## Ti<sub>8</sub>Ta (110) (#139), 6.1 Å thick layer
r2SCAN results
mean distance to the nearest neighbour: 2.779 Å
distance between the film's outermost nuclei: 3.805 Å
shortest distance between two atoms: 2.773 Å

## TaMo<sub>2</sub>S<sub>3</sub>Se<sub>3</sub> (#8), two-dimensional (2D) nanosheet, 2-layer stack
r²SCAN+D3(BJ) results
mean distance to the nearest neighbour: 2.460 Å
height between the outermost atoms: 9.636 Å
mean spacing of the layers: 6.251 Å